DFT results

Task: estimate the PBEsol result for BePb₃S₄ (R-3m).
Answer: density of states N(E) averaged over approximately EF ± 0.2 eV 0.059 states/eV per atom

Q: What does PBEsol give for Fe₅Ge₂ (C2/m) (spin-paired calculation)?
A: The density of states N(E) averaged over approximately EF ± 0.2 eV is 1.416 states/eV per atom and the energy difference E − E(FM start) is 116.8 meV per Fe atom.